| Compound | Case | Functional | Remark | Result |
|---|---|---|---|---|
| gaseous FeI2⁻ | quartet, anion of: iron diiodide | ωB97X-D3(BJ) | - | Fe–I interatomic distance (central atom to ligand) 2.512 Å; bond angle ∠(I–Fe–I) 179 deg |
| nitrogen adatom on the (111) surface of nickel | - | RPBE//rev-vdW-DF2 | the same calculation in rev-vdW-DF2 missed its lab check | formation energy with NH3(g) and H2(g) as reference states 1.01 eV |
| beta-trisilicon tetranitride | antimony substitutional on nitrogen (Sb_{N}), charge state -3, total spin 1/2, N site with CN = 3 (avg. N–Si 1.74 Å), point group ≈ C1 | PBEsol on HSE06 geometries | this charge is never the stable one | total nitrogen spin population 0.34 electrons; total antimony spin population 0.22 electrons; total silicon spin population 0.44 electrons |
| clean (0001) facet of Ru | reaction Si(nBu)(OH)3 → C4H11O3Si* + H* (by O-H scission; Si(nBu)(OH)3 = butyltrihydroxysilane), 10 Pa gas pressure, 1.01 nm² cell | transition-state theory on optB88-vdW//r²SCAN+rVV10 | r2SCAN+rVV10 missed its lab check on sticking probabilities; assumes that the H is carried off; with estimated vibrations | log10 of the net turnover frequency in s⁻¹ at 150 °C, neglecting competing reactions 4.3; log10 of the net turnover frequency in s⁻¹ at 250 °C, neglecting competing reactions 4.3; log10 of the net turnover frequency in s⁻¹ at 350 °C, neglecting competing reactions 4.3; log10 of the net turnover frequency in s⁻¹ at 450 °C, neglecting competing reactions 4.2 |
| rutile TiO2 with 5 Zr for Ti in 8 formula units | one quasi-random cell, stress-free, space group Imm2, the ideal rutile cell's axes a ≤ b, single domain at 0 K and fixed strain | LDA | the same calculation in r2SCAN+rVV10 missed its lab check; the cell is polar, so this may be a frozen ferroelectric's response; undoped rutile TiO2 comes out much too soft | secant permittivity along c between ±1 MV/cm 52.8; field-induced polarization at 1 MV/cm along the c axis 4.59 μC/cm²; ESD at 1 MV/cm along c 2.29 J/cm³ |
| bare amorphous HfO2 | reaction [C6H7N]* + MoCl5 → [C6H7N]·MoCl5 at a full inhibitor layer of aniline (bound by aniline → C6H6N* + H*; 1.7 per nm²), 1.19 nm² cell, gas at 10 Pa | transition-state theory on r²SCAN+rVV10 | not checked against measurements; one patch of a glass that a learned potential made; with estimated vibrations | log10 of the net turnover frequency in s⁻¹ at 250 °C, neglecting competing reactions -14.2; log10 of the net turnover frequency in s⁻¹ at 400 °C, neglecting competing reactions -6.5; log10 of the net turnover frequency in s⁻¹ at 550 °C, neglecting competing reactions -1.8 |
| Cl on O's site in amorphous Ga-Zn oxide (Ga:Zn = 1:5) | at an O site originally bonded to Zn at 1.96 Å, Zn at 2.00 Å, Zn at 2.02 Å, Zn at 2.03 Å | HSE06 | a learned potential made the glass; not checked against measurements; one site in one model | O vacancy filling energy relative to ½Cl2 (q = 0 empty, q = +1 filled, EF at the CBM, negative if exothermic) -2.06 eV; O vacancy filling energy relative to ½Cl2 (q = +2 empty, q = +1 filled, EF at the CBM, negative if exothermic) -3.27 eV |
| surface reaction CH3C(CH3)CH3_ads → CH3C(CH2)CH3_ads + H_ads on TiN(100), N/Ti termination | - | r²SCAN+rVV10//rev-vdW-DF2 | the same calculation in rev-vdW-DF2 missed its lab check; a much lower path may exist | activation energy from the adsorbed reactant 1.57 eV |
| amorphous indium gallium zinc oxide with an atomic ratio of In:Ga:Zn = 1:3:6 | O atom (neighbours Zn at 1.97 Å (which has 4 O), Zn at 2.00 Å (4 O), In at 2.03 Å (5 O); 2.81 Å from the defect) at an O vacancy (charge 0; the missing O was bonded to 1 In, 2 Ga and 1 Zn; nearest metals Ga at 1.6 Å, Ga at 1.7 Å, Zn at 1.8 Å, In at 2.8 Å and Ga at 3.2 Å), broadened by 1 eV, energy scale aligned to the experimental peak of ZnO | r²SCAN with a full core hole | not checked against measurements; a learned potential made the glass | oxygen K-edge photoabsorption cross section at peak 1 of 3 0.97 Mb; O K-edge XAS peak cross-section (peak 2 of 3) 0.65 Mb; O K-edge XANES intensity at the top of peak 3 of 3 (as a cross section) 0.73 Mb |
| intermediate in the aqueous cleavage of the Ga-O bond of Ga(OH)2(H2O)-OZn(OH)(H2O)2 (a cluster model of an oxide of In, Ga, Zn or Sn, such as IGZO or ITO) by H3PO4 | 3 further explicit waters, etchant at 1 mol/L, a path on which the metal first binds the new group; at this point: with the bond whole and a new group other than water on the metal | ωB97M-V/SMD//B3LYP-D4 | - | bond order (Wiberg) of the Ga–O linkage to the departing fragment 0.57; charge of the central Ga in Knizia's intrinsic atomic orbital scheme 1.36 e; IAO charge q(O) of the leaving atom -0.98 e |
| a-TiO2 (4.1 OH/nm²) | reaction O-H* + HfCp(OMe)3 → O-Hf(C5H5)(OMe)2* + MeOH (HfCp(OMe)3 = (cyclopentadienyl)trimethoxohafnium), 1.46 nm² periodic slab model | rev-vdW-DF2//r²SCAN+rVV10 | not checked against measurements; one patch of a glass that a learned potential made | energy of the adsorbed products relative to the separated reactants -2.03 eV; E(separated products) − E(separated reactants) -0.86 eV; by-product desorption energy 1.17 eV |
| short-circuited Pt(111)/wurtzite Al0.67Sc0.33N(0001)/Pt(111) capacitor | 12 cation layers thick, ordered alloy with minority cations in zigzag chains, fcc Pt strained to match the film, abrupt interfaces, single domain | r²SCAN+rVV10 | not checked against measurements | E⊥ in the film (normal to the film plane, negative if opposing P) 1.2 MV/cm |